{"compound": "Zr3PdAl3Ge2", "space_group": "P31m", "system": "Si substituting for Ge, 1 in 6", "method": "sX-LDA", "N(E) within ~0.4 eV of EF [states/eV per atom]": 0.549}
{"compound": "Nb6CP2", "space_group": "C2/m", "system": "neutral vacant Nb site (15-fold site), 27-atom cell", "method": "DFT (PBEsol)", "N(E) within ~0.4 eV of EF [states/eV per atom]": 0.450}
{"compound": "211 MAX phase Nb2AlC", "method": "SOGGA11", "N(E) within ~0.4 eV of EF [states/eV per atom]": 0.370}
{"compound": "Sn7Ge4Si", "space_group": "P3m1", "system": "neutral Ge vacancy (site 3 of 4), 36-atom cell", "method": "DFT (PBEsol)", "N(E) within ~0.4 eV of EF [states/eV per atom]": 0.262}
{"compound": "ordered W0.5Mo1.5CuAl5", "space_group": "Cmmm", "system": "neutral antisite Mo on the Al sublattice (next to 6 Al, 2 Cu, 2 Mo and 2 W), 32-atom cell", "method": "hybrid DFT (HSE06)", "N(E) within ~0.4 eV of EF [states/eV per atom]": 0.212}
{"compound": "ZrPdSn", "space_group": "P63/mmc", "system": "neutral Sn vacancy, 36-atom cell", "method": "HSE03", "N(E) within ~0.4 eV of EF [states/eV per atom]": 0.423}
{"compound": "Zr8Ga4CN3", "space_group": "P-3m1", "system": "neutral antisite Ga on the Zr sublattice (site 3 of 4), 48-atom cell", "method": "DFT (r2SCAN)", "N(E) within ~0.4 eV of EF [states/eV per atom]": 0.339}
{"compound": "Al3C", "space_group": "R-3m", "system": "Ge-on-Al substitution (12-fold site), 1 in 21", "method": "AM05", "N(E) within ~0.4 eV of EF [states/eV per atom]": 0.229}
{"compound": "ordered Hf0.75Zr0.25CoZn", "space_group": "Cm", "method": "vdW-DF2", "N(E) within ~0.4 eV of EF [states/eV per atom]": 0.587}
{"compound": "La2Cu3Ga6", "space_group": "P31m", "method": "r²SCAN+SOC", "N(E) within ~0.4 eV of EF [states/eV per atom]": 0.488}
{"compound": "L12 MnPt3", "system": "Ga-on-Pt substitution, 1 in 24", "method": "DFT (r2SCAN)", "N(E) within ~0.4 eV of EF [states/eV per atom]": 0.613, "spin polarisation in the vicinity of the Fermi level [%]": 17.15, "net μ_spin per cell [μ_B]": 36.51, "maximum site-projected spin moment [μ_B]": 4.159}
{"compound": "IrInO4", "space_group": "P2/c", "system": "neutral vacant Ir site, 24-atom cell", "method": "AM05", "N(E) within ~0.4 eV of EF [states/eV per atom]": 0.678}
{"compound": "Y2Sn3Sb", "space_group": "I41/amd", "system": "Al-on-Sn substitution (12-fold site), 1 in 12", "method": "DFT (PBEsol)", "N(E) within ~0.4 eV of EF [states/eV per atom]": 0.405}
{"compound": "BaAu3Ga2", "space_group": "P6/mmm", "system": "In-on-Au substitution, 1 in 18", "method": "DFT (r2SCAN)", "N(E) within ~0.4 eV of EF [states/eV per atom]": 0.402}
{"compound": "CaY5Se6", "space_group": "C2/m", "method": "BEEF-vdW", "N(E) within ~0.4 eV of EF [states/eV per atom]": 0.454}
{"compound": "SrAu2Al", "space_group": "Cmcm", "method": "DFT (r2SCAN)", "N(E) within ~0.4 eV of EF [states/eV per atom]": 0.419}